pristine Ru(0001) surface, etch step O3(g) → O (on 3 Ru) + O2 (on 3 Ru) (O3 breaking its O-O bond), 1.01 nm² cell | r2SCAN+rVV10 | ZPVE correction to ΔE_rxn (product relative to separated reactants): 0.05 eV
ZrAl3 in I4/mmm, (101) surface, outer planes as cut: Al/Al/Zr/Al at depths of 0.0/0.5/1.0/1.5 Å, axes: 4.0 × 4.0 × 17.3 Å | r2SCAN+rVV10//rev-vdW-DF2 (remark: not checked against measurements) | workfunction: 4.2 eV; vs experiment: ZrAl3 (phase not stated): work function 3.31 eV (1400 K, approximate)
amorphous InGaZnO4 of low density (4.75 g/cm³), O atom (bonded to 2 In and 1 Ga at 1.81 to 2.20 Å), defect-free, quenched sample 2 | r2SCAN with semicore states (remark: such values missed their lab check; a learned potential made the glass) | oxygen-17 quadrupolar coupling C_Q: 4.41 MHz
electron-attachment-induced dissociation of gaseous SnCl4(thf) into Cl and a loose complex of fragments with overall formula SnCl3(thf)⁻, thf: tetrahydrofuran | ωB97M-V//ωB97X-D3(BJ) (remark: not checked against measurements) | thermodynamic threshold (T = 0 K): -0.31 eV
the third intermediate in the aqueous cleavage of the Si-Si bond of SiH2(OH)-Si(OH)3 (a cluster model of silicon) by HF2⁻, 3 further explicit waters, etchant at 1 mol/L, associative path; at this point: with the bond broken and a new group on the center | B3LYP-D4/C-PCM | internuclear distance of the scissile Si–Si bond to the leaving group: 5.183 angstrom
rutile TiO2, (001) film clamped to the lattice of RuO2, space group P42/mnm, the ideal rutile cell's axes a ≤ b | PBEsol on r2SCAN+rVV10 geometries (remark: not checked against measurements) | mean Born effective charge Z*aa of Ti: 6.56 e | mean Born charge of titanium in the b direction: 6.56 e | ⟨Z*cc⟩ of Ti: 7.50 e | mean Born effective charge Z*aa of O: -3.28 e | mean Born charge of oxygen in the b direction: -3.28 e | ⟨Z*cc⟩ of O: -3.75 e
AA-stacked bilayer 1T-PtS2, sites lettered from the bottom, anions in capitals | DFT (LDA) (remark: not checked against measurements) | d_int (distance between the layers' facing atomic planes): 2.206 angstrom | frequency of the shearing vibration between rigid layers: 41.9 cm⁻¹ | interlayer breathing frequency ωLB in the rigid-layer model: 39.0 cm⁻¹
Si, Ag_Si, charge -1, spin 1, about C3v symmetry, nucleus: Si with 4 Si at 2.36 Å, 5.94 Å from the atom with the most spin, mean of 6 alike | DD-PBE0 on HSE06 geometries (remark: the ground state is unsure; the isotropic part lacks core polarization) | isotropic hyperfine constant a(²⁹Si): -12.7 MHz | A_dip(²⁹Si) (A∥ = A_iso + 2A_dip): -2.17 MHz
non-crystalline In–Ga–Zn oxide with [In]:[Ga]:[Zn] = 5:1:6, In atom (neighbours O at 2.02, 2.12, 2.14 and 2.39 Å; nearest metal Zn at 2.93 Å; 1.66 Å from the defect) with the most spin in its sphere at an O vacancy (charge +1; the missing O was bonded to 2 In and 2 Zn; nearest metals In at 1.7 Å, In at 2.1 Å, Zn at 2.4 Å, Zn at 2.7 Å and Zn at 2.9 Å) | HSE06 on r2SCAN geometries (remark: a learned potential made the glass; it may ionize in a larger cell; this form is never the stable one in HSE06) | local s spin magnetization inside the PAW sphere: 0.120 electrons | p spin population ρp inside the atom's PAW sphere: 0.073 electrons | d-orbital spin population in the atom's PAW sphere: 0.007 electrons
Mg5Ga2 in Ibam, No. 72, r2SCAN structure, axes c < a < b | r2SCAN+SOC | ballistic-limit conductance per cross-sectional area, current crossing the (001) plane: 0.470 ×10¹⁵ S/m² | ballistic-limit conductance per cross-sectional area, current crossing the (100) plane: 0.446 ×10¹⁵ S/m² | ballistic-limit conductance per cross-sectional area, current crossing the (010) plane: 0.483 ×10¹⁵ S/m² | ballistic-limit conductance per cross-sectional area, current crossing the (110) plane: 0.472 ×10¹⁵ S/m² | ballistic-limit conductance per cross-sectional area, current crossing the (101) plane: 0.475 ×10¹⁵ S/m² | ballistic-limit conductance per cross-sectional area, current crossing the (011) plane: 0.471 ×10¹⁵ S/m²
gas-phase dissociation SnH2(PMe3) → SnH(PMe3) + H | PBE0-D3(BJ)//ωB97X-D3(BJ) (remark: not checked against measurements) | ΔE_diss(0 K): 2.59 eV
CsCl-type YCu, r2SCAN structure | r2SCAN+SOC | resistivity–mean free path product, constant-λ approximation: 11.3 ×10⁻¹⁶ Ω m²
dissociative ionization of gaseous GeF4(NH3) by electron impact to give GeF4 + NH3⁺ + 2 e⁻ | PBE0-D3(BJ)//ωB97X-D3(BJ) (remark: not checked against measurements) | thermodynamic threshold (T = 0 K): 10.75 eV
cyclo[CH2CH2CH2CHCH] adsorbed on Al/Ni-terminated NiAl(110) | r2SCAN+rVV10//rev-vdW-DF2 (remark: the same calculation in rev-vdW-DF2 missed its lab check) | adsorbate binding energy (negative = attractive): -0.57 eV | E_form using CH4 gas and H2 gas as references: 4.85 eV
amorphous Ta2O5 surface bearing 4.7 OH groups per nm², reaction O-H* + Hf(NMe2)4 → O-Hf(NMe2)3* + HNMe2 (Hf(NMe2)4 = tetrakis(dimethylamido)hafnium) at a full inhibitor layer of trimethoxy(propyl)silane (bound by Si(nPr)(OMe)3 + H* → SiC5H13O2* + CH4O; 1.6 per nm²), less one molecule per cell,, 1.27 nm² cell, gas at 10 Pa | transition-state theory on rev-vdW-DF2//r2SCAN+rVV10 (remark: not checked against measurements; a higher saddle may lie on the way; an unconfirmed saddle; one patch of a glass that a learned potential made; the slab has a lower form; with estimated vibrations) | log10 of the site-normalized net reaction rate in s⁻¹ at 150 °C, with competing channels neglected: 3.4 | log10 of the site-normalized net reaction rate in s⁻¹ at 250 °C, with competing channels neglected: 1.6 | log10 of the site-normalized net reaction rate in s⁻¹ at 350 °C, with competing channels neglected: 0.2
clean α-Al2O3(0001), Si atom (bonded to 3 H and N) of intact adsorbed SiH3(NiPr2), coverage 0.73 per nm² | r2SCAN ΔSCF on r2SCAN+rVV10 geometries (remark: not checked against measurements; at best metastable, as a reacted form is lower) | shift in Si 2p3/2 binding energy from that of Si bonded to 3 H and N in SiH3(NiPr2) vapor: -0.02 eV | initial-state part of the Si 2p3/2 shift (relative to Si bonded to 3 H and N in gaseous SiH3(NiPr2)): 0.90 eV | final-state (screening) part of the Si 2p3/2 shift (relative to Si bonded to 3 H and N in gaseous SiH3(NiPr2)): -0.92 eV